First-principles data

1. orthorhombic MnNiF₄ (space group Cmmm, orthorhombic): revPBE largest spin moment on one atom 4.103 μB
2. trigonal LaGdO₂Se (space group P3m1, trigonal), in the unit cell of LaGdO₂S: DFT (PBE) largest spin moment on one atom 6.768 μB